Computed values

Calculations on *AlHBr₂ → *AlBr₂ + *H over Mo(110) with rev-vdW-DF2 yield a d(Al–H) at the transition state for the bond being cleaved of 2.04 Å, a ν_imag of the transition state (magnitude, slab frozen) of 449 1/cm, a net adsorbate charge at the transition state from Bader analysis of -0.29 e and a zero-point energy correction to the forward activation energy of -0.05 eV.

Calculations on splitting of chemisorbed AlH₂ into adsorbed AlH and a hydrogen adatom on Al-terminated RuAl(100) with rev-vdW-DF2 yield a d(Al–H) at the transition state for the bond being cleaved of 3.61 Å, a ν_imag of the transition state (magnitude, slab frozen) of 63 1/cm, a net adsorbate charge at the transition state from Bader analysis of -1.23 e and a zero-point energy correction to the forward activation energy of -0.03 eV.

Calculations on the reaction AlH2(acac)* → AlH(acac)* + H* on Al/Ir-terminated IrAl(110) (acac: acetylacetonate) with rev-vdW-DF2 yield a d(Al–H) at the transition state for the bond being cleaved of 2.80 Å, a ν_imag of the transition state (magnitude, slab frozen) of 417 1/cm, a net adsorbate charge at the transition state from Bader analysis of 0.93 e and a zero-point energy correction to the forward activation energy of -0.06 eV.

Calculations on the AlH₃I* → AlH₂I* + H* step on the Al-terminated γ-TiAl(110) slab with rev-vdW-DF2 yield a d(Al–H) at the transition state for the bond being cleaved of 2.29 Å, a ν_imag of the transition state (magnitude, slab frozen) of 438 1/cm, a net adsorbate charge at the transition state from Bader analysis of -1.99 e and a zero-point energy correction to the forward activation energy of -0.08 eV.

With rev-vdW-DF2, we obtain for the reaction AlH(CH₃)₂I* + ScI₂* → Al(CH₃)₂I* + ScHI₂* on the Al/Sc-terminated Al₃Sc(111) surface (remark: the barrier may be too low, as DFT didn't follow the whole path) a d(Al–H) at the transition state for the bond being cleaved of 1.91 Å, a length of the forming H-Sc bond in the transition state of 2.40 Å, a ν_imag of the transition state (magnitude, slab frozen) of 25 1/cm, a net adsorbate charge at the transition state from Bader analysis of -0.75 e and a zero-point energy correction to the forward activation energy of -0.05 eV.

With rev-vdW-DF2, we obtain for the reaction AlH2(hfac)* → AlH(hfac)* + H* on Al-terminated θ-CuAl2(001) (hfac: hexafluoroacetylacetonate) a d(Al–H) at the transition state for the bond being cleaved of 2.95 Å, a ν_imag of the transition state (magnitude, slab frozen) of 460 1/cm, a net adsorbate charge at the transition state from Bader analysis of -2.03 e and a zero-point energy correction to the forward activation energy of -0.07 eV.

Calculations on the reaction AlH* → Al* + H* on Al/Rh-terminated RhAl(110) with rev-vdW-DF2 yield a d(Al–H) at the transition state for the bond being cleaved of 2.19 Å, a ν_imag of the transition state (magnitude, slab frozen) of 240 1/cm, a net adsorbate charge at the transition state from Bader analysis of 0.81 e and a zero-point energy correction to the forward activation energy of -0.05 eV.

With rev-vdW-DF2, we obtain for the elementary step AlH₂(N(CH₃)₃)* → AlH(N(CH₃)₃)* + H* over the Al-terminated Al₃Ta(110) slab (remark: the saddle is mainly another motion than the bond's breaking) a d(Al–H) at the transition state for the bond being cleaved of 2.81 Å, a ν_imag of the transition state (magnitude, slab frozen) of 167 1/cm, a net adsorbate charge at the transition state from Bader analysis of -0.73 e and a zero-point energy correction to the forward activation energy of -0.05 eV.